DFT results

compound, symmetry, method, remark, ΔE_mix vs. Im3̄m Pb and Im3̄m Ag [meV per atom]
Ag₃Pb intermetallic, "Fm3̄m, cubic", SevenNet-l3i5 (machine-learned potential), doubtful: the cell and its end members may not have kept one structure, 53.52